Computed values

tetragonal ZrOS (space group P4/nmm), (101) surface, ending in S over O
functional: DFT (r2SCAN)
outer atoms move out from slab middle (S): 0.04 Å

Ba2CaC6O6N6 (space group R-3), K on Ba's site
functional: DD-RSH-CAM
remark: further charges may be stable
transition level above valence band (0/-1): 1.58 eV
transition level below conduction band (0/-1): 6.23 eV

CeHf3O8 (space group P-1), Y on Ce's site
functional: hybrid DFT (HSE06)
transition level above valence band (+1/0): 0.44 eV
transition level below conduction band (+1/0): 3.48 eV
transition level above valence band (0/-1): 0.81 eV
transition level below conduction band (0/-1): 3.11 eV

Cd2ZnTe2Se (space group Cmc21), F on Te's site
functional: r2SCAN+rVV10 with HSE06 band edges
zero phonon line (electron capture at charge 0): 0.94 eV
relaxation energy (electron capture at charge 0): 0.80 eV
mean phonon energy (electron capture at charge 0): 10 meV
lower bound on the Huang Rhys factor (electron capture at charge 0): 83.7
classical barrier to nonradiative capture (electron capture at charge 0): 0.01 eV

monoclinic C10H10Cl4MnN2(22-1) slab (space group C2/c), outermost layer H (out of HCl), subsurface half a plane of H, Cl (out of HCl) and CH, from the bulk band edges
functional: r2SCAN+rVV10
electron affinity: 4.35 eV

hexagonal intermetallic HfCuGa(10-10) slab (space group P63/mmc), outermost layer CuGa, subsurface 2 Hf
functional: DFT (r2SCAN)
tensile surface stress averaged over directions: 3.4 N/m

beta-KBH4, missing hydrogen atom (V_H), in equilibrium with the host's decomposition products
functional: r2SCAN with HSE06 band edges
formation energy with Fermi level in mid gap: 1.29 eV

rhombohedral HgGa4P4Se (space group R3m), missing selenium atom (V_Se), at the chemical potential limit most favorable to the defect
functional: r2SCAN with HSE06 band edges
remark: further charges may be stable
formation energy with Fermi level at valence band top (charge +2): 0.46 eV
formation energy with Fermi level at valence band top (charge +1): 0.99 eV
formation energy with Fermi level at valence band top (charge 0): 0.55 eV
formation energy with Fermi level at valence band top (charge -1): 1.52 eV
formation energy with Fermi level at valence band top (charge -2): 2.30 eV

trigonal lithium cerium phosphide (Li2CeP2) (space group P-3m1), (10-11) surface plane, outermost layer Li, subsurface P, from the bulk band edges
functional: hybrid DFT (HSE06)
electron affinity: 3.15 eV

α-quartz SiO2 (space group P3221), S on O's site next to Zr on Si's site
functional: hybrid DFT (HSE06)
remark: S_O–Zr_Si(+3) may not be converged
net spin moment (charge +3): 1 μB

triclinic Ag2CdZn3Ga2S8(001) slab (space group P1), outermost layer AgGaS2, subsurface S, from the bulk band edges
functional: DFT (r2SCAN)
electron affinity: 4.13 eV

orthorhombic barium copper oxide (Ba2Cu2O5) (space group Pna21), (110) surface plane, outermost layer O (out of BaO), subsurface Cu, Ba, half a plane of O, Ba (out of BaO) and BaO
functional: DFT (r2SCAN)
surface energy: 0.58 J/m²

rhombohedral Ba2CaSi2O6(01-15) slab (space group R-3m), outermost layer BaO, subsurface SiO2
functional: DFT (r2SCAN)
tensile surface stress averaged over directions: 2.5 N/m

monoclinic HfO2, complex of magnesium on the hafnium site and calcium on the hafnium site (Mg_Hf–Ca_Hf)
functional: DFT (r2SCAN)
remark: the host may rearrange around Ca_Hf–Mg_Hf(0); the host may rearrange around Ca_Hf–Mg_Hf(-2)
transition level above valence band (0/-2): 0.51 eV

orthorhombic KNaGeO3(100) slab (space group Pna21), outermost layer Na (out of KNaGeO), subsurface O, KGeO (out of KNaGeO), O, O and KNaGeO, from the bulk band edges
functional: hybrid DFT (HSE06)
electron affinity: 0.50 eV

rhombohedral calcium iridium oxide (Ca3IrO6) (space group R-3), neutral missing calcium atom (V_Ca), calcium chemical potential at its upper limit
functional: DFT (r2SCAN)
defect formation energy: 8.70 eV